Compound  Symmetry  System  Method  Remark  Result
O<sub>2</sub>Zr  P4<sub>2</sub>/nmc  point defect In<sub>Zr</sub>  r2SCAN meta-GGA  -  In–O nearest-neighbour bond length for charge -1 2.11 Å; In displacement from the ideal lattice site, charge state -1 0.01 Å
Si-doped polar orthorhombic Hf<sub>0.5</sub>Zr<sub>0.5</sub>O<sub>2</sub> (Pca2₁) with Si on 3.12% of cation sites  -  unstressed, disorder represented by a single Zr<sub>16</sub>Hf<sub>15</sub>SiO<sub>64</sub> quasirandom cell  HSE06 hybrid DFT  -  average clamped static dielectric constant 23.0; static relative permittivity ε<sub>r</sub> along the long axis a at constant strain 20.0; clamped static relative permittivity along b 24.4; static dielectric constant along the polar c axis at fixed strain 24.7
amorphous In-Ga-Zn oxide (In:Ga:Zn = 3:1:2)  -  In atom (bonded to 6 O at 2.12 to 2.25 Å), defect-free, quenched sample 5  LAK on r²SCAN geometries  such values missed their lab check, which had only other elements; a learned potential made the glass  indium-115 quadrupolar coupling C_Q -171 MHz
MgO(100) (clean surface)  -  surface Mg atom (bonded to 5 O, and to O of the adsorbate; 0.1 Å above the adsorbate-free surface's top heavy atom) beside intact adsorbed EtOH, surface coverage 0.71 nm⁻²  r²SCAN on r²SCAN+rVV10 geometries  -  Bader atomic charge q(Mg) in the electronic ground state 1.68 e; Bader charge of Mg with the core hole (hole charge included) 2.29 e
an extra P atom in amorphous Ta36Si14N50  -  relaxed from the largest voids, mean over sites  RPBE on r²SCAN geometries  the same calculation in r2SCAN missed its lab check; a learned potential made the glass; the glass settled further at some sites; single hops understate the barrier to diffusion  minimum single-hop barrier 1.08 eV; solution energy at the transition state of the lowest-barrier hop (bulk P reference) 1.61 eV
pristine W(110)  -  MoO2Cl2 adsorbed on a full inhibitor layer of dichlorodimethylsilane (bound by SiMe2Cl2 → SiC2H6* + 2 Cl*; 2.0 per nm²), less one molecule per cell,, 1.48 nm² supercell  rev-vdW-DF2//r²SCAN+rVV10  not checked against measurements  molecular E<sub>ads</sub>, negative for exothermic adsorption -4.40 eV
bixbyite-phase In<sub>2</sub>O<sub>3</sub>(111) after hydroxylation, with 3.4 OH/nm² in bridging positions  -  N atom (in C6H6N; bonded to H and C, and to In of the surface) of the adsorbed product of the step OH* + aniline → NHPh* + H2O, surface coverage 0.56 nm⁻²  HSE06 ΔSCF on r²SCAN+rVV10 geometries  not checked against measurements; the product may have lower forms  N 1s core-level shift with respect to N bound to 2 H and C in gaseous aniline -3.42 eV
an isolated pair of neutral Zr and In atoms  -  lowest electronic state found  scalar-relativistic r²SCAN  -  E<sub>HOMO</sub> at R = 1.3 Å -4.01 eV; E<sub>HOMO</sub> at R = 1.4 Å -4.03 eV; E<sub>HOMO</sub> at R = 1.5 Å -4.00 eV; E<sub>HOMO</sub> at R = 1.6 Å -4.04 eV; E<sub>HOMO</sub> at R = 1.8 Å -3.85 eV; E<sub>HOMO</sub> at R = 2 Å -3.74 eV